Computed values

| Formula | System | Functional | Remark | Wiberg index of the scissile Ga–N bond to the leaving group | net atomic charge of the gallium centre from intrinsic atomic orbitals [e] | IAO partial charge of the leaving nitrogen atom [e] |
|---|---|---|---|---|---|---|
| fourth transition state in the aqueous oxidation of the Ga-N bond of GaCl2(H2O)-NH2 (a cluster model of GaN) by Br2 | 3 further explicit waters, etchant at 1 mol/L, multistep oxidation; at this point: Ga-N breaks | ωB97M-V/SMD//B3LYP-D4 | the vibrations don't confirm a saddle | 0.07 | 0.84 | -0.68 |
| intermediate of the GaCl<sub>2</sub>(H<sub>2</sub>O)-NHGa(OH)<sub>2</sub>(H<sub>2</sub>O) + HCl reaction (GaN cluster model, Ga–N cleavage, in water) | 3 further explicit waters, etchant at 1 mol/L, its parts already together, a path on which the metal first binds the new group; at this point: with the bond whole and a new group other than water on the metal | ωB97M-V/SMD//B3LYP-D4 | - | 0.54 | 0.90 | -0.95 |